Ba1 Mg1 Na2 (Fm-3m), on the lattice of BaCa2Mg by HSE06 -> density of states within about 0.2 eV of the Fermi energy 0.797 states/eV per atom, mean Fermi velocity ⟨vF⟩ 4.799 10⁵ m/s
Er1 Se2 Tl1 (R-3m) by PBEsol -> density of states within about 0.2 eV of the Fermi energy 1.590 states/eV per atom, mean Fermi velocity ⟨vF⟩ 0.487 10⁵ m/s, spin polarization near EF -91.11 %, maximum atom-resolved spin moment 2.686 Bohr magnetons
Ti4AuC2Sb (P-6m2) by PBEsol -> electron-phonon resistivity at 300 K 35.8 μΩ-cm
ZrV4Mo3 (P4/mmm) by PBEsol (remark: without LO-TO splitting) -> highest-frequency Γ mode without LO–TO splitting 272 cm-1
Fe4 Hf1 Si3 (P4/mmm), -2% biaxial strain in the (001) plane by MACE-MPA-0 (machine-learned potential) (remark: without LO-TO splitting) -> highest-frequency Γ mode without LO–TO splitting 355 cm-1
ordered Cd0.75Zn0.25Se (R3m) by r2SCAN (remark: doubtful) -> lattice thermal conductivity in the c direction at 300 K 4.254 W/m·K
Cs1 Cu1 Se1 (Cmcm), -2.4% uniaxial strain along [100] by optPBE-vdW -> computed direct band gap 1.691 eV
Pb6 S1 Se5 (C2/m), +1% biaxial strain in the (100) plane by HSE06 -> V/N 29.2 Å^3/atom